bare β-Si3N4(0001), C atom (bonded to 3 H and C; 3.3 Å above the adsorbate-free surface's top heavy atom; one of 5 alike) of intact adsorbed SiH2(NHtBu)2, coverage 0.67 per nm² by r2SCAN+rVV10 (remark: the surface is metastable, as it has a lower form; partly dissociated, with a bond stretched by over 18%; at best metastable, as a reacted form is lower) -> bond length C-H 1.09 Å, bond length C-C 1.53 Å